compound & symmetry & case & functional & remark & result \\
\hline
RaCoO$_3$ & C2/m, No. 12 & - & r²SCAN & the magnetic order is undecided & total magnetic moment per atom 0.2 μB per atom \\
La4Ni3Ru & Pmm2 & - & r²SCAN & - & bulk modulus B 54 GPa \\
Ti$_2$CrRh & P4/mmm, No. 123 & (1 1 0) surface, slab: large & RPBE & - & energy of chlorine adsorption with the revised Perdew–Burke–Ernzerhof (RPBE) functional -2.29 eV; *OH adsorption energy ΔE from RPBE -1.97 eV; energy of adsorption of Cl minus that of OH using the Hammer–Hansen–Nørskov revised PBE (RPBE) functional -0.323 eV \\
Cs2Hf2O5 & C2/m & - & r²SCAN & - & shear modulus 26 GPa; elastic modulus (E) 69 GPa \\
MgGa2SnN4 & I-42m & - & HSE06 & - & valence-band N$_v$*K* at the HSE06 level 2.9; smallest principal hole effective mass (HSE06) 1.09 mₑ; largest principal hole effective mass (HSE06) 1.12 mₑ; min[E$_{VB1}$(k) − E$_{VB2}$(k)] for the top two valence bands near the VBM (HSE06) 0.01 eV; assured valence-band Fermi surface complexity factor N$_v$*K* from HSE06 2.9; assured hole density-of-states effective mass (HSE06) 2.23 mₑ \\
K$_2$GeSe$_4$ & P2$_1$/c, No. 14 & - & DD-r²SCANH with spin-orbit coupling & - & smallest vertical gap relative to the band gap E$_g$, both from DD-r2SCANH 0.06 eV \\
MoGa$_2$ & Cmcm, No. 63 & (1 5 1) surface & r²SCAN & - & surface energy σ 1.9 J/m² \\
Nd$_2$Ni$_{12}$P$_7$ & P-6, No. 174 & - & PBEsol & - & bulk modulus B 189 GPa \\
Er$_2$Mo$_2$C$_3$ & C2/m, No. 12 & (1 0 -1) surface & r²SCAN & - & surface energy σ 2.3 J/m² \\
CoPd$_3$ & Pnma, No. 62 & - & r²SCAN & - & E$_{form}$ 0.0 eV atom⁻¹ \\
Sc$_2$Mg$_2$Ni & I4/mmm, No. 139 & (0 0 1) surface, spin polarization neglected & r²SCAN & - & E$_{vac}$ − E$_F$ 3.2 eV \\
IGZO (ZnInGaO$_4$) & R3m, No. 160 & - & r²SCAN & or more & hole effective mass in the heaviest direction 50 mₑ \\
CaPb$_{15}$Tm$_8$Sb$_8$O$_{48}$ & P1, No. 1 & - & r²SCANh & - & ρ 9.28 g cm⁻³; decomposition energy ΔE$_d$ (compound minus competing phases) 26 meV atom⁻¹ \\
Mg$_2$ZnO$_3$ & P-3m1, No. 164 & - & DD-RSH-CAM with spin-orbit coupling & - & theoretical band gap E$_g$ 6.7 eV \\
MgHg$_2$CdTe$_4$ & I-4, No. 82 & - & r²SCAN+rVV10 & - & area-weighted mean surface energy from the Wulff construction 0.34 J/m²; area fraction of the dominant facet family in the Wulff shape 58 %; equilibrium crystal shape (ECS) flatness 1.077; elongation ratio of the Wulff shape 1; sphericity of the Wulff shape 0.92; formation energy ΔE$_f$ for a 5 nm crystallite -0.361 eV atom⁻¹ \\
Pb$_2$ZrSe$_4$ & Pbam, No. 55 & - & HSE06 & - & theoretical direct band gap 1.39 eV; theoretical E$_g$ (with SOC) 1.18 eV \\
Ba4Nb2WO12 & R3m & - & r²SCAN & - & mean atomic volume 14 Å^3/atom \\
Heusler ScPd$_2$Sn & - & - & r²SCAN & - & E$_{form}$ -0.9 eV atom⁻¹ \\
TmPO4 & I41/amd & - & r²SCAN & - & ρ 6.37 g cm⁻³; decomposition energy ΔE$_d$ (compound minus competing phases) -191 meV atom⁻¹ \\
Y6Ag5Tl & Cmmm & - & r²SCAN & - & ρ 7.24 g cm⁻³; decomposition energy ΔE$_d$ (compound minus competing phases) 7 meV atom⁻¹; cohesive energy of the solid 3.78 eV atom⁻¹; N(E$_F$) 0.55 per eV per atom \\
BaAlBO$_4$ & C2, No. 5 & - & HSE06 & - & theoretical direct band gap 5.86 eV \\
TiSi2O6 & C2/c & - & HSE06 & - & theoretical direct band gap 5.28 eV \\
Ba$_2$LuBiO$_6$ & R-3, No. 148 & - & HSE06 & - & theoretical direct band gap 3.52 eV \\
zincblende magnesium monosulfide & - & Li-on-Mg substitution & r²SCAN, against HSE06's band edges & - & depth of the deepest CTL from the closest band edge 1.44 eV; E$_A$ − E$_V$ 1.44 eV; classical barrier for nonradiative carrier capture 1.39 eV; acceptor-related emission peak energy 2.21 eV \\